Computed values

[r2SCAN+rVV10] Pca2_1 Hf0.5Zr0.5O2 (001) slab in vacuum (6 cation layers), polar along c, alternating Hf/Zr cation planes, 26 Å² surface cell with 1 H2O added per face, faces named after the polarization direction as cut (remark: not checked against measurements; the film left that phase as it relaxed, and what it became depends on the search): surface excess energy per unit area relative to the parent crystal and gaseous H2O at 0 K, averaged over both sides = 0.728 J/m^2, relative energy ΔE taking the bulk m-phase (P21/c) and isolated H2O at 0 K as zero = 239.6 meV per cation